Crystal  Symmetry  Method  States at the Fermi level [per eV per atom]
Y₃SrSe₄  Cmmm  r²SCAN+rVV10  0.43
Ba₅O₄  I4/m  r²SCAN+rVV10  0.31
ordered Hf₀.₅Ti₀.₅Zn  Fm-3m  r2SCAN meta-GGA  0.22
BiAl₂Sc₅  I4/mcm  r2SCAN meta-GGA  0.65
ScYAsSe  R3m  r2SCAN meta-GGA  0.59
MgRuSn4  I4/mcm  r2SCAN meta-GGA  0.22
TaHfAs  Pnma  r2SCAN meta-GGA  0.46
VPd5Pt2  Pbam  r2SCAN meta-GGA  0.96
InSc₄GeN₂  P-6m2  r2SCAN meta-GGA  0.42
Pt₅PdAs  P4/mmm  r2SCAN meta-GGA  0.76
Pd₂P  Pnma  r2SCAN meta-GGA  0.47
Ni₈LaCaB₂  P6/mmm  r2SCAN meta-GGA  0.30